First-principles data

hybrid DFT (HSE06) run on InGaZnO4 (P2/m), (Sn_Ga + V_In) complex, ordered-cation cell, In site, coordination number 6 (O), d_avg = 2.19 Å, M = 1 μB (q = -1), M = 0 μB (q = -2) (remark: the same atoms are lower as another defect; such energies were too low in their lab check) finished: vertical emission energy if radiative (electron capture at charge -1) = 0.59 eV, vertical photoionization energy (hole release from charge -1) = 2.43 eV
DFT (r2SCAN) run on ordered Hf0.5Zr0.5O2 (Pc), (W_Hf + H_i) complex, total magnetic moment 1 μB for q = +2 and 2 μB for q = +1, metastable configuration at q = +1 (remark: the pair isn't bound at some charges; such energies were too low in their lab check) finished: vertical emission energy if radiative (electron capture at charge +2) = 1.01 eV, vertical photoionization energy (electron release from charge +1) = 2.70 eV
DD-r2SCAN run on diamond cubic Si (Fd-3m), Ir_Si defect, total magnetic moment 0 μB for q = +1 and 1 μB for q = 0 (remark: such values missed their lab check) finished: vertical emission energy if radiative (electron capture at charge +1) = 0.42 eV, vertical photoionization energy (electron release from charge 0) = 0.71 eV, vertical emission energy if radiative (hole capture at charge 0) = 0.44 eV, vertical photoionization energy (hole release from charge +1) = 0.72 eV
DFT (r2SCAN) run on zinc blende GaP, Ta_Ga defect, total magnetic moment 1 μB for q = +1 and 2 μB for q = 0 (remark: such energies were too low in their lab check) finished: vertical emission energy if radiative (electron capture at charge +1) = 1.20 eV, vertical photoionization energy (electron release from charge 0) = 1.40 eV, vertical emission energy if radiative (hole capture at charge 0) = 0.45 eV, vertical photoionization energy (hole release from charge +1) = 0.65 eV